Computed values

Zn2MgSe3 [Cc] by r2SCAN shifted to the HSE06 gap → onset of direct absorption at 1 per μm 2.82 eV, computed onset above band gap 0.03 eV, onset of direct absorption at 10 per μm 3.94 eV, direct absorption at 589 nm 0.00 per μm, efficiency of an ideal solar cell 0.5 μm thick by direct absorption 6.7 %
Ga2MgTeSe3 [P1] by r2SCAN+rVV10 → elastic constant (C45) -0.7 GPa, elastic constant (C46) -0.7 GPa, elastic constant (C56) 1.1 GPa